Calculated properties

Q: What does r2SCAN+rVV10 give for the band of the wag of BH2 bonded to Ge and Si (mixed with the bend of SiH bonded to B and two Si; the higher in wavenumber of 2 such; one mode per cell) at the reacting site after the step BH3(g) → BH2* + H* (at the two atoms of one dimer (bare Si and bare Ge)) on otherwise H-covered Si(001)-2×1 (2.4 nm² cell) (remark: the product may have lower forms)?
A: The harm. freq. is 764 cm-1 and the harmonic vibrational frequency upon H-to-D isotopic substitution is 636 cm-1.

Q: What does DFT-PBEsol give for the band of the Si-O stretch of OH bonded to Si (mixed with the motion of the slab's own bonds; one mode per cell) at the reacting site after the step O-HfCl3* + H2S → O-HfCl2(SH)* + HCl (earlier: HfCl4 binds at O-H and loses Cl as HCl) on low-cristobalite SiO₂(101) (single-silanol coverage: 4.9 nm⁻²) (1.6 nm² cell) (remark: such values missed their lab check in r2SCAN+rVV10; the product may have lower forms)?
A: The harm. freq. is 935 cm-1.

Q: What does r2SCAN+rVV10 give for the band of the N-H stretch of weakly hydrogen-bonded NH bonded to two Si (one mode per cell) at the reacting site before the step N-HfCl3* + NH3 → N-HfCl2(NH2)* + HCl (earlier: HfCl4 binds at N-H and loses Cl as HCl) on β-Si₃N₄(0001) covered with NH₂ (6.0 nm⁻²) and NH (6.0 nm⁻²) (1.5 nm² cell) (remark: such values missed their lab check in r2SCAN+rVV10)?
A: The harm. freq. is 3366 cm-1 and the harmonic vibrational frequency upon H-to-D isotopic substitution is 2459 cm-1.

Task: estimate the r2SCAN+rVV10 result for the band of the bend of OH bonded to two Hf (the 2nd highest in wavenumber of 3 such; 4 modes per cell) at the reacting site before the step O-H* + HfCl4 → O-HfCl3* + HCl on hydroxylated monoclinic HfO2(001), with 7.6 bridging OH per nm² (1.1 nm² cell) (remark: such values missed their lab check in r2SCAN+rVV10).
Answer: harmonic band position averaged over modes with intensities as weights 723 cm-1 and harmonic vibrational frequency upon H-to-D isotopic substitution 548 cm-1